DFT results

TiTa<sub>2</sub>VS<sub>8</sub> (space group #10) | HSE06+D3(BJ) | formation energy: -1.34 eV/atom